Computed values

* 4H-zinc(II) sulfide, Al replacing Zn (site 1 of 2), 1 out of 16: PBE (remark: doubtful) net magnetic moment of the simulation cell (spin only) 0.126 μ_B, largest single-site spin moment (m_max) 0.009 μ_B
* Sn3PtSe8 [P-3m1], neutral Se-site vacancy (site 3 of 4), 36-atom supercell: LDA (remark: doubtful) net magnetic moment of the simulation cell (spin only) 0.004 μ_B
* wurtzite magnesium telluride, neutral Cu interstitial, 36-atom simulation cell, -0.75% equibiaxial strain parallel to (0001): PBE (remark: doubtful: the moment doesn't fit the electron count, so bands are partly filled on this k-mesh) net magnetic moment of the simulation cell (spin only) 0.746 μ_B, largest single-site spin moment (m_max) 0.119 μ_B
* GaAl4P5 [Cm], neutral P-site vacancy (site 3 of 5), 30-atom supercell: PBEsol (remark: doubtful: the moment doesn't fit the electron count, so bands are partly filled on this k-mesh) net magnetic moment of the simulation cell (spin only) 0.750 μ_B, largest single-site spin moment (m_max) 0.061 μ_B
* KNaSe [F-43m], Sb replacing Se, 1 out of 8: revPBE+D3(BJ) net magnetic moment of the simulation cell (spin only) 1 μ_B, largest single-site spin moment (m_max) 0.275 μ_B
* dicopper oxide [Pn-3m], P replacing O, 1 out of 8: PBE (remark: doubtful) net magnetic moment of the simulation cell (spin only) 0.099 μ_B, largest single-site spin moment (m_max) 0.006 μ_B
* MoSTe [P-3m1], neutral Te-on-Mo antisite, under +3% of biaxial strain in the (0001) plane (on the ordered crystal's own axes), 24-atom cell: HSE06 (remark: doubtful: the moment doesn't fit the electron count, so bands are partly filled on this k-mesh) net magnetic moment of the simulation cell (spin only) 0.528 μ_B, largest single-site spin moment (m_max) 0.067 μ_B
* InScAlN3 [P3m1], Zn replacing Al, 1 out of 4: mBJ net magnetic moment of the simulation cell (spin only) 1 μ_B, largest single-site spin moment (m_max) 0.194 μ_B
* GeS, As substituting for S in a sheet, 1 in 16: HSE03 (remark: doubtful) net magnetic moment of the simulation cell (spin only) 1 μ_B
* marcasite iron disulphide [Pnnm], Bi replacing S, +2% biaxial strain in the (001) plane, 1/16 doping: RPBE (remark: doubtful: the moment doesn't fit the electron count, so bands are partly filled on this k-mesh) net magnetic moment of the simulation cell (spin only) 0.898 μ_B, largest single-site spin moment (m_max) 0.282 μ_B
* B1 sodium iodide, Te replacing I, 12.5% Te-doped: PBEsol net magnetic moment of the simulation cell (spin only) 1 μ_B, largest single-site spin moment (m_max) 0.391 μ_B
* MgZnW2O8 [P2], neutral W-site vacancy (site 2 of 2), 24-atom supercell: LDA net magnetic moment of the simulation cell (spin only) 6 μ_B, largest single-site spin moment (m_max) 1.197 μ_B
* lithium gallium sulfide [I-42d], As replacing S, 1 out of 16: PBE net magnetic moment of the simulation cell (spin only) 1 μ_B, largest single-site spin moment (m_max) 0.290 μ_B
* K2PdCl4 [P4/mmm], neutral Cl vacancy, under +0.75% of biaxial strain in the (001) plane, 28-atom cell: PBEsol net magnetic moment of the simulation cell (spin only) 1 μ_B, largest single-site spin moment (m_max) 0.512 μ_B
* Bi3SbSe2Te4 [Cm], Sn replacing Bi (site 3 of 3), 1 out of 9: LDA (remark: doubtful) net magnetic moment of the simulation cell (spin only) 0.000 μ_B, largest single-site spin moment (m_max) 0.000 μ_B
* ZnAl6SnN8 [Pm], O replacing N (site 4 of 6), 1 out of 16: PBE net magnetic moment of the simulation cell (spin only) 0.923 μ_B, largest single-site spin moment (m_max) 0.239 μ_B
* GaAl2P3 [P3m1], Si replacing P (next to 1 Al and 3 Ga), 16.7% Si-doped: HSE06 (remark: doubtful) net magnetic moment of the simulation cell (spin only) 0.000 μ_B, largest single-site spin moment (m_max) 0.000 μ_B
* HfSnS4 [P-3m1], Nb substituting for Hf, 1 in 4: LDA (VWN) (remark: doubtful: the moment doesn't fit the electron count, so bands are partly filled on this k-mesh) net magnetic moment of the simulation cell (spin only) 0.666 μ_B, largest single-site spin moment (m_max) 0.327 μ_B
* KMgP [P4/nmm], neutral P interstitial, 24-atom supercell: r2SCAN (remark: doubtful) net magnetic moment of the simulation cell (spin only) 0.111 μ_B, largest single-site spin moment (m_max) 0.015 μ_B
* Al2CS [R3m], As replacing C, -2% biaxial strain in the (0001) plane (indexed on the ordered cell), 1 in 7: PBE (remark: doubtful) net magnetic moment of the simulation cell (spin only) 0.086 μ_B, largest single-site spin moment (m_max) 0.001 μ_B
* brucite H2MgO2, neutral Mg-site vacancy, 45-atom supercell: r2SCAN net magnetic moment of the simulation cell (spin only) 2 μ_B, largest single-site spin moment (m_max) 0.221 μ_B
* Li2NbBiO6 [R3], Hf substituting for Bi, 1 in 4: PBEsol net magnetic moment of the simulation cell (spin only) 0.999 μ_B, largest single-site spin moment (m_max) 0.111 μ_B
* boron nitride [I-4m2], C replacing N, -2% biaxial strain in the (001) plane, 1/16 doping: PBE0 (remark: doubtful) net magnetic moment of the simulation cell (spin only) 0.000 μ_B, largest single-site spin moment (m_max) 0.000 μ_B
* WMoSeTe3 [P3m1], neutral Se-site vacancy, 24-atom supercell: rev-vdW-DF2 net magnetic moment of the simulation cell (spin only) 0.008 μ_B, largest single-site spin moment (m_max) 0.002 μ_B